Simulation summary

Formula	Symmetry	Case	Theory	Remark	Shortest distance between two atoms [Å]
hexagonal Na3Bi	P63/mmc	(0001) surface, 4.8 Å film	r2SCAN	doubtful	3.047
monoclinic MgTiO3	C2/m	-	PBE	-	1.770
monoclinic TiTaGe2Si2	C2	-	PBEsol	-	2.553
YTaO4	P21/c	-	PBEsol	-	1.944
monoclinic Pb3S2Se	C2/m	-	PBE	-	2.987
monoclinic Y2ScInN4	Cm	-	PBE	-	2.236
monoclinic Te5Se	C2	-	PBE	-	2.667
monoclinic InGa5P6	Cm	-	PBEsol	-	2.340
cubic Li2AgSn (110)	Fm-3m	8.9 Å thick	LDA	doubtful	2.771
chalcopyrite CuGaS2 (110)	-	11.3 Å thick	r2SCAN	doubtful	2.168
monoclinic ordered Sc0.75Al0.25N	C2/m	-	r2SCAN	-	2.128
monoclinic BaPbSn2S4	C2/m	-	PBEsol	-	2.774
LaCuNCl	R3m	(11-20) surface, 8.0 Å film	PBE	doubtful	1.815
monoclinic TiIrSi2	P21/m	-	r2SCAN	-	2.426
monoclinic Au2InSb	P21/m	-	PBE	-	2.850
monoclinic TaV	P21/m	-	PBE	-	2.667